DFT results

Task: estimate the HSE06 hybrid DFT result for the (100) surface plane of O₅RuW in Pmma, #51 (film 7.7 angstroms in thickness).
Answer: density of states within about 0.2 eV of the Fermi energy 0.270 states/eV per atom

Task: estimate the DFT (PBEsol) result for the (001) surface plane of CoRh in P2/m, #10 (film 6.3 angstroms in thickness).
Answer: density of states within about 0.2 eV of the Fermi energy 1.510 states/eV per atom, degree of spin polarisation around E_F -19.19 % and maximum local spin moment 1.878 Bohr magnetons

Q: What does rev-vdW-DF2 give for a (110) film of ScHf3Pt2 (about 8 Å thick (on the ordered crystal's own axes), with Y for the outermost Sc)?
A: The density of states within about 0.2 eV of the Fermi energy is 0.928 states/eV per atom.

Task: estimate the HSEsol+SOC result for the (100) surface of MgHfZn in P4/nmm (8.0 Å film).
Answer: density of states within about 0.2 eV of the Fermi energy 0.463 states/eV per atom

Task: estimate the r2SCAN meta-GGA result for the (001) surface plane of CoGa₂Zr in Cmcm, #63 (film 9.5 angstroms in thickness).
Answer: density of states within about 0.2 eV of the Fermi energy 0.468 states/eV per atom

Task: estimate the r2SCAN+rVV10 result for Ca2Cu3 in P-3m1.
Answer: density of states within about 0.2 eV of the Fermi energy 0.492 states/eV per atom

Task: estimate the PBEsol+SOC result for the (110) surface plane of GaMnNiRh in F4̄3m, #216 (film 4.2 angstroms in thickness).
Answer: density of states within about 0.2 eV of the Fermi energy 0.538 states/eV per atom, maximum local spin moment 3.855 Bohr magnetons and largest orbital moment magnitude on any atom 0.019 Bohr magnetons

Q: What does r2SCAN meta-GGA give for the (110) surface plane of Ru₄VZr₅ in P4/mmm, #123 (film 4.6 angstroms in thickness) (remark: not the ground state; doubtful)?
A: The density of states within about 0.2 eV of the Fermi energy is 0.815 states/eV per atom.

Q: What does DFT (PBEsol) give for the (001) surface of IrPt8 in I4/mmm (5.8 Å film)?
A: The density of states within about 0.2 eV of the Fermi energy is 1.674 states/eV per atom.

Q: What does HSE06 hybrid DFT give for a film with its surfaces parallel to the (010) planes of CaGa₂Pt (ca. 10 Å thick)?
A: The density of states within about 0.2 eV of the Fermi energy is 0.364 states/eV per atom.

Q: What does vdW-DF2 give for a film with its surfaces parallel to the (110) planes of RuTa₅W₄ (approximately 9 Å thick, with Co on the outermost Ru sites)?
A: The density of states within about 0.2 eV of the Fermi energy is 0.824 states/eV per atom.

Task: estimate the r2SCAN meta-GGA result for the (100) surface of YNbSi in P4/nmm (13.9 Å film).
Answer: density of states within about 0.2 eV of the Fermi energy 0.953 states/eV per atom

Task: estimate the DFT-LDA result for a 2D sheet of PdPtSeTe₃ in P3m1, #156 (1-layer-thick film) (remark: doubtful).
Answer: density of states within about 0.2 eV of the Fermi energy 0.610 states/eV per atom

Q: What does HISS give for the (100) surface of ZrWCoSi2 in I-4m2 (7.5 Å film)?
A: The density of states within about 0.2 eV of the Fermi energy is 0.379 states/eV per atom, the degree of spin polarisation around E_F is 46.59 % and the maximum local spin moment is 1.769 Bohr magnetons.

Task: estimate the DFT-LDA result for the (101̄0) surface plane of Ga₂Y₃Zn in P3̄m1, #164 (film 12.9 angstroms in thickness).
Answer: density of states within about 0.2 eV of the Fermi energy 0.751 states/eV per atom

Task: estimate the optB88-vdW result for the (010) surface of Sc2MnRh3 in Cmmm (19.7 Å film).
Answer: density of states within about 0.2 eV of the Fermi energy 0.489 states/eV per atom, degree of spin polarisation around E_F 13.28 % and maximum local spin moment 3.663 Bohr magnetons

Q: What does SG4 give for the (001) surface plane of C₂UW in Pnma, #62 (film 11.0 angstroms in thickness)?
A: The density of states within about 0.2 eV of the Fermi energy is 1.180 states/eV per atom.

Task: estimate the HSEsol result for the (10-11) surface of V4Cr in R-3m (10.3 Å film).
Answer: density of states within about 0.2 eV of the Fermi energy 0.752 states/eV per atom

Q: What does optB86b-vdW give for the (001) surface plane of BHf in Cmcm, #63 (film 9.6 angstroms in thickness)?
A: The density of states within about 0.2 eV of the Fermi energy is 0.724 states/eV per atom.

Q: What does DFT (PBEsol) give for the (10-10) surface of PdAuSb2 in P-3m1 (11.1 Å film) (remark: doubtful)?
A: The density of states within about 0.2 eV of the Fermi energy is 0.483 states/eV per atom.

Task: estimate the MS-B86bl result for the (110) surface plane of AgInSn₂ in P4/mmm, #123 (film 11.7 angstroms in thickness).
Answer: density of states within about 0.2 eV of the Fermi energy 0.461 states/eV per atom

Task: estimate the HSE06 hybrid DFT result for the (100) surface plane of AlCaGaZn₂ in Imm2, #44 (film 6.1 angstroms in thickness).
Answer: density of states within about 0.2 eV of the Fermi energy 0.468 states/eV per atom

Task: estimate the r2SCAN meta-GGA result for the (001) surface plane of Au₃CuGa₂ in Pmmn, #59 (film 10.8 angstroms in thickness).
Answer: density of states within about 0.2 eV of the Fermi energy 0.277 states/eV per atom

Task: estimate the DFT (PBEsol) result for the (001) surface plane of Co₂Mn in Cmcm, #63 (film 7.8 angstroms in thickness) (remark: doubtful).
Answer: density of states within about 0.2 eV of the Fermi energy 1.412 states/eV per atom, degree of spin polarisation around E_F 17.91 % and maximum local spin moment 2.380 Bohr magnetons

Task: estimate the WC result for the (11-20) surface of Hf4GaSnN2 in P-6m2 (4.8 Å film).
Answer: density of states within about 0.2 eV of the Fermi energy 0.594 states/eV per atom

Task: estimate the MS-B86bl result for the (11-20) surface of SrPtSb in P-6m2 (4.5 Å film) (remark: doubtful).
Answer: density of states within about 0.2 eV of the Fermi energy 0.789 states/eV per atom

Q: What does HSE06 hybrid DFT give for the (100) surface plane of Fe₅Ir in Cmmm, #65 (film 8.1 angstroms in thickness)?
A: The density of states within about 0.2 eV of the Fermi energy is 0.348 states/eV per atom, the degree of spin polarisation around E_F is -44.53 % and the maximum local spin moment is 3.261 Bohr magnetons.

Task: estimate the DFT-LDA result for the (110) surface plane of Cr₃Pd₂ in I4/mmm, #139 (film 7.8 angstroms in thickness).
Answer: density of states within about 0.2 eV of the Fermi energy 0.962 states/eV per atom

Task: estimate the HSE06 hybrid DFT result for the (100) surface of BaSrBiF2 in I4mm (6.2 Å film) (remark: doubtful).
Answer: density of states within about 0.2 eV of the Fermi energy 0.187 states/eV per atom

Q: What does r2SCAN meta-GGA give for the (001) surface of CoPd2 in C2/m (17.8 Å film)?
A: The density of states within about 0.2 eV of the Fermi energy is 0.754 states/eV per atom, the degree of spin polarisation around E_F is -67.14 % and the maximum local spin moment is 2.273 Bohr magnetons.

Task: estimate the r2SCAN meta-GGA result for the (010) surface plane of CNSc₄ in C2/m, #12 (film 9.7 angstroms in thickness).
Answer: density of states within about 0.2 eV of the Fermi energy 0.766 states/eV per atom

Q: What does DFT-LDA give for the (100) surface plane of AsNi₅Zn₂ in I4/mmm, #139 (film 3.6 angstroms in thickness)?
A: The density of states within about 0.2 eV of the Fermi energy is 1.088 states/eV per atom.